{"formula": "BaPdZn₁₁", "sg": "C2/m", "xc": "r²SCAN", "hyperbolic spectral bandwidth Δ(ħω) [eV]": 0.00, "interband ε_2 averaged over 800–2500 nm": 52}